{"compound": "AgBSe2", "system": "Ge-on-B substitution (Ge_B) in a sheet, 1 in every 8 substituted", "method": "r²SCAN", "substitution energy [eV]": 0.6}
{"compound": "Bi2Ge3O9", "space_group": "P63/m", "system": "W-on-Ge substitution (W_Ge), 1 in every 6 substituted", "method": "r2SCAN+rVV10", "substitution energy [eV]": 0.9}
{"compound": "HfTaNb", "space_group": "P3m1", "system": "Ti-on-Nb substitution (Ti_Nb), 1 in every 9 substituted", "method": "HSEsol", "density of states within about 0.4 eV of the Fermi level [states/eV per atom]": 0.915}
{"compound": "InTaO3", "space_group": "C2/m", "system": "(010) surface, t_film = 8.3 Å", "method": "r²SCAN", "surface energy [J/m2]": 0.9}
{"compound": "YPdAs2", "space_group": "C2/m", "system": "Au substituting for Pd, 1 in 8", "method": "r²SCAN", "remark": "doubtful: the cells may differ in a second way, such as a distortion that only some of them made, so their differences needn't come from the stated change", "density of states within about 0.4 eV of the Fermi level [states/eV per atom]": 0.572}
{"compound": "PdZn3", "space_group": "I4/mmm", "system": "(100) surface, t_film = 3.7 Å", "method": "HSE", "work function [eV]": 4.2}
{"compound": "La2GaTe", "space_group": "R-3m", "system": "(11-20) surface, t_film = 10.8 Å", "method": "r²SCAN", "surface energy [J/m2]": 0.9}
{"compound": "K2NiO2", "space_group": "I4/mmm", "system": "(110) surface, t_film = 8.3 Å", "method": "LDA+U", "electron affinity [eV]": 2.6}
{"compound": "α-K3NiO2", "system": "Ag-on-Ni substitution (Ag_Ni), 1 in every 4 substituted", "method": "GGA-PBEsol", "remark": "doubtful: two programs disagree under PBEsol", "net spin moment of the cell [μB]": 3}
{"compound": "TaMoReSe6", "space_group": "Cm", "system": "free-standing 2D crystal, 2 monolayers", "method": "HSE06+D3", "computed smallest direct gap [eV]": 1.468}
{"compound": "YPdZn4", "space_group": "F-43m", "system": "Hf-on-Y substitution (Hf_Y), 1 in every 4 substituted", "method": "vdW-DF-cx", "remark": "doubtful: it includes the strain energy of another functional's geometry", "substitution energy [eV]": 1.3}
{"compound": "InGa3Se3S", "system": "free-standing 2D crystal", "method": "r²SCAN", "computed widest gap near the Fermi level [eV]": 2.237, "computed gap between filled and empty levels [eV]": 2.237}
{"compound": "Sr2Cu3Al6", "system": "film, in (10-10) orientation,, ~13 Å thick, indexed on the ordered crystal's axes, outermost Cu replaced by Ni", "method": "HSE", "work function [eV]": 2.9}
{"compound": "Y2HfN3", "space_group": "P-3m1", "system": "neutral N vacancy (next to 3 Hf and 3 Y), 24-atom cell, from the pure elements", "method": "MACE-MPA-0 (machine-learned potential)", "formation energy [eV]": 4.3}
{"compound": "NiAgF2", "space_group": "R-3m", "system": "(11-20) surface, 7.3 Å film", "method": "HSE", "remark": "doubtful: it includes the strain energy of another functional's geometry", "surface energy [J/m2]": 0.6}
{"compound": "La3InO6", "space_group": "Cmc21", "system": "P substituting for O (site 4 of 4), 1 in 24", "method": "r²SCAN", "net spin moment of the cell [μB]": 1, "largest spin moment on one atom [μB]": 0.501}
{"compound": "Nb4TaIr11", "space_group": "Amm2", "system": "short dopant–dopant distance", "method": "GGA-PBEsol", "remark": "doubtful", "interaction energy of the pair (negative for attraction) [eV]": 0.338}
{"compound": "SrTeSe", "space_group": "Cc", "method": "r²SCAN", "volume [Å³/atom]": 33}
{"compound": "Ba8La", "space_group": "I4/mmm", "method": "HSE", "remark": "doubtful: it includes the strain energy of another functional's geometry", "formation energy [eV/atom]": 0.1}
{"compound": "La2Cu2P3", "space_group": "P-1", "system": "Sb substituting for P (8-fold site), 1 in 12", "method": "r²SCAN", "substitution energy [eV]": 1.0}
{"compound": "AuIn2", "space_group": "P31m", "method": "TM", "density of states within about 0.4 eV of the Fermi level [states/eV per atom]": 0.414}
{"compound": "PdAg5Sn2", "space_group": "P3m1", "system": "Li-on-Ag substitution (Li_Ag) (site 3 of 5), with 5% lithium", "method": "HSE", "density of states within about 0.4 eV of the Fermi level [states/eV per atom]": 0.286}
{"compound": "Hf3Ir2PdZnIn2", "space_group": "Amm2", "method": "MS2", "remark": "doubtful: it includes the strain energy of another functional's geometry", "formation energy [eV/atom]": -0.7}
{"compound": "NaTbS2", "space_group": "R-3m", "system": "(11-20) surface, t_film = 7.9 Å", "method": "HSE", "largest spin moment on one atom [μB]": 5.979}